Computed values

When a (0 1 0)-oriented surface of ZrTi2N3 (Immm) (6.5 Å film) is calculated with GGA-PBEsol, the work function is 2.7 eV. We ran GGA-PBEsol on a (1 1 0)-oriented surface of TiTaC2 (P4/mmm) (8.8 Å film) and found that its work function is 3.9 eV. When a (10-10)-oriented surface of NiAs-type SnCu (14.3 Å film) is calculated with GGA-PBEsol, the work function is 4.4 eV. When a (0 0 1)-oriented surface of Ti3CuAl2 (P2/m) (20.4 Å film) is calculated with GGA-PBE, the work function is 4.4 eV. We ran GGA-PBE on a (1 1 0)-oriented surface of B2 iron rhodium (6.4 Å film) and found that its work function is 4.8 eV. We ran GGA-PBE on the (110) surface of L10 NiPt (P4/mmm) (3.8 Å film) and found that its work function is 5.4 eV. When the (010) surface of TiPtSi2 (Pmc21) (4.7 Å film) is calculated with r²SCAN, the work function is 4.8 eV. We ran GGA-PBEsol on the (110) surface of VPtNi (Pmmm) (8.5 Å film) and found that its work function is 5.1 eV. When the (11-20) surface of Mo2C (P-3m1) (7.7 Å film) is calculated with GGA-PBEsol, the work function is 4.1 eV. Experiment gives Mo2C (phase not stated) a work function of 4.74 eV. When a (10-10) film of PdTe2 (about 11 Å thick, with Se for the outermost Te) is calculated with WC, the work function is 5.2 eV. We ran rev-vdW-DF2 on a 2D form of aluminium antimonide (R-3m) (2 layers) and found that its work function is 4.4 eV. Experimentally, AlSb (zincblende, F-43m) has a work function of 4.86 eV. We ran GGA-PBE on a (1 1 0)-oriented surface of CeCuBi (F-43m) (4.8 Å film) and found that its work function is 3.6 eV. We ran GGA-PBEsol on the (10-11) surface of HfFe6Ge6 (P6/mmm) (11.3 Å film) (remark: not the ground state) and found that its work function is 4.6 eV. When a (001)-oriented film of vanadium(IV) carbide (about 8 Å thick, with Ti for the outermost V) is calculated with GGA-PBE, the work function is 4.0 eV. When the (110) surface of B2 AuMg (Pm-3m) (13.8 Å film) is calculated with PBE+D3(BJ), the work function is 4.2 eV. When a (0 1 0)-oriented surface of titanium monosilicide (Cmmm) (16.4 Å film) is calculated with GGA-PBEsol, the work function is 3.7 eV. When a (0 1 0)-oriented surface of Ti2SiGe (C2/m) (7.3 Å film) is calculated with revPBE, the work function is 3.8 eV. We ran GGA-PBE on a tantalum atom occupying a hafnium lattice site (Ta_Hf) in a sheet of HfZrS4 (16.7% Ta) and found that its work function is 5.3 eV. We ran GGA-PBEsol on a (100)-oriented film of Mg4ZnO5 (about 13 Å thick ({211} on the underlying cubic axes), with Cd for the outermost Mg) and found that its work function is 5.3 eV. When a (11-20)-oriented surface of MnSiSb2 (P3m1) (4.0 Å film) is calculated with DFT-LDA, the work function is 5.0 eV. When the (110) surface of La3PTe2 (I4/mmm) (9.5 Å film) is calculated with r²SCAN, the work function is 2.8 eV. We ran SCAN on the (001) surface of Li (Fm-3m) (19.4 Å film) and found that its work function is 3.1 eV. Experimentally, Li (phase not stated) has a work function of 2.9 eV (polycrystal, not well substantiated, field emission). When the (11-20) surface of WC-type VN (P-6m2) (9.5 Å film) is calculated with WC, the work function is 3.9 eV. As measured, VN (Fm-3m) has a work function of 2.75 eV (thermionic emission). When a (1 0 0)-oriented surface of Nb2WMo2 (C2/m) (13.0 Å film) is calculated with revPBE, the work function is 3.1 eV. When a (10-10)-oriented surface of RuAl2 (P-3m1) (9.9 Å film) is calculated with GGA-PBEsol, the work function is 4.3 eV. When a (110)-oriented film of gold (about 9 Å thick, with Ag for the outermost Au) is calculated with GGA-PBE, the work function is 4.2 eV. When the (110) surface of PtNi3Al4 (P4/mmm) (8.2 Å film) is calculated with r²SCAN+rVV10, the work function is 4.9 eV. We ran GGA-PBE on the (11-20) surface of CoAg (R-3m) (4.1 Å film) and found that its work function is 4.3 eV. We ran GGA-PBEsol on a (11-20)-oriented surface of Zr2AlC MAX phase (P6_3/mmc) (6.5 Å film) and found that its work function is 3.0 eV. When a (0 1 0)-oriented surface of Nb3CN2 (Immm) (8.8 Å film) is calculated with GGA-PBE, the work function is 3.3 eV. When a (0 0 1)-oriented surface of B20 nickel monosilicide (8.9 Å film) is calculated with GGA-PBEsol, the work function is 4.8 eV. When NiSi (Pnma) is measured, the work function is 4.82 eV. When a (110) film of HfCoSi (about 8 Å thick (on the ordered crystal's own axes)) is calculated with r²SCAN+rVV10, the work function is 3.8 eV.